Simulation summary

compound	system	method	remark	result
amorphous In-Ga-Zn-O (In:Ga:Zn = 3:1:1)	O atom (bonded to 2 In and 2 Zn; 2.84 Å from the defect) at interstitial H (charge -1; as H on metal; nearest metals In at 1.9 Å, In at 2.2 Å, Ga at 2.8 Å, Zn at 2.9 Å and In at 2.9 Å)	HSE06 on r²SCAN geometries	such values missed their lab check; a learned potential made the glass; usually not the lowest form at this charge	quadrupole coupling C_Q of ¹⁷O -1.76 MHz
a-Ga-Zn-O (cation ratio Ga:Zn = 1:2)	O atom (bonded to 1 Ga and 2 Zn; to 1 Ga and 3 Zn without the defect; 3.89 Å from the defect) at an O vacancy (charge 0; the missing O was bonded to 4 Zn; nearest metals Zn at 1.7 Å, Zn at 1.8 Å, Zn at 2.0 Å, Zn at 3.1 Å and Zn at 3.3 Å)	HSE06 on r²SCAN geometries	such values missed their lab check; a learned potential made the glass	quadrupole coupling C_Q of ¹⁷O 4.61 MHz
amorphous In-Zn oxide (In:Zn = 2:1)	O atom (bonded to 2 In and 2 Zn; 3.91 Å from the defect) at interstitial H (charge -1; as a hydroxyl; nearest metals In at 2.2 Å, In at 2.5 Å, Zn at 2.5 Å, In at 2.9 Å and Zn at 3.2 Å)	r2SCAN meta-GGA	such values missed their lab check; a learned potential made the glass; it may ionize in a larger cell; metals trap two of the electrons, and in HSE06 such forms are almost never as stable as charge +1	quadrupole coupling C_Q of ¹⁷O -1.19 MHz; field-gradient asymmetry η 0.69
amorphous In-Ga-Zn-O (In:Ga:Zn = 3:2:1)	O atom (bonded to 2 Ga and 1 Zn; 3.06 Å from the defect) at an O vacancy (charge +2; the missing O was bonded to 2 In, 1 Ga and 1 Zn; nearest metals In at 2.5 Å, Zn at 2.5 Å, In at 2.6 Å, Ga at 3.1 Å and Ga at 3.1 Å)	r2SCAN meta-GGA	such values missed their lab check; a learned potential made the glass	quadrupole coupling C_Q of ¹⁷O 5.53 MHz; field-gradient asymmetry η 0.52